When Cl5Cs2FIr(100) surface (No. 107) (14.2 Å film) is calculated with r²SCAN+D3(BJ) (remark: doubtful: the smearing may have much effect on the result), the computed bandgap energy is 0.18 eV.

We ran PBEsol on I5LiNa4(001) surface (No. 71) (11.2 Å film) and found that its computed bandgap energy is 3.19 eV.

We ran BEEF-vdW on the (0001) surface of PdCu3 (P63/mmc) (8.4 Å film) and found that its computed bandgap energy is 0.00 eV. When bulk PdCu3 (Fm-3m) is measured, the band gap is 0 eV (a metal, no gap).

We ran HSE06 on a (10-10) slab of As2Ba3BiNa3 (about 7 Å thick (on the ordered crystal's own axes), with Ca for the outermost Ba) and found that its computed bandgap energy is 0.58 eV.

When chalcopyrite BCuSe2 is calculated with HSE06, the computed bandgap energy is 2.38 eV.

When Ba4IrCuZn2 (P-6m2) is calculated with HSE06, the computed bandgap energy is 0.00 eV.

We ran r2SCAN on BaLa3Mg10Si6 (No. 107) and found that its computed bandgap energy is 0.00 eV.

We ran r²SCAN+rVV10 on a 2D sheet of HSe2Y (No. 11) (2 layers) and found that its computed bandgap energy is 2.14 eV.

We ran HSE06 on AcClS(110) surface (No. 216) (17.2 Å film) and found that its computed bandgap energy is 4.21 eV.

When CF2Ho2 (No. 164) is calculated with HSE06, the computed bandgap energy is 1.67 eV.

We ran PBEsol on CoCrRh2(100) surface (No. 139) (5.6 Å film) (remark: doubtful) and found that its computed bandgap energy is 0.00 eV.

When the (10-10) surface of Cs2ThI6 (P-3m1) (7.2 Å film) is calculated with HSE06, the computed bandgap energy is 4.16 eV.

We ran HSE06 on NbFe4B2 (Cmmm) and found that its computed bandgap energy is 0.00 eV.

When BaFGaSb (No. 129) is calculated with HSE06, the computed bandgap energy is 0.00 eV.

We ran PBEsol on Cd5S3Se2(100) surface (No. 71) (7.7 Å film) and found that its computed bandgap energy is 0.17 eV.

When In2NbO8P (No. 38) is calculated with PBEsol, the computed bandgap energy is 2.46 eV.

We ran BEEF-vdW on Hf3Zr2S6Te4 (Cm) and found that its computed bandgap energy is 0.00 eV.

When Ca6Cl6O2S (No. 162) is calculated with rVV10, the computed bandgap energy is 3.68 eV.

We ran HSE06+D3(BJ) on a 2D sheet of InSbTe3 (No. 62) (2 layers) and found that its computed bandgap energy is 1.02 eV.

When Cu2Nb(10-10) surface (No. 191) (11.0 Å film) is calculated with HISS, the computed bandgap energy is 0.00 eV.

When O4TiV(110) surface (No. 51) (7.9 Å film) is calculated with PBEsol, the computed bandgap energy is 0.00 eV.

We ran HISS on Al2FeLiO6(010) surface (No. 12) (12.6 Å film) (remark: not the ground state) and found that its computed bandgap energy is 3.00 eV.

When GaPd2Sr(10-10) surface (No. 194) (7.5 Å film) is calculated with HSE06, the computed bandgap energy is 0.00 eV.

When the (001) surface of Na5InS4 (P21/m) (15.6 Å film) is calculated with HSE06, the computed bandgap energy is 3.22 eV.